At the HSE06@PBE level, MgSnO$_2$ in Imma, #74 shows a calculated band gap of 2.35 eV.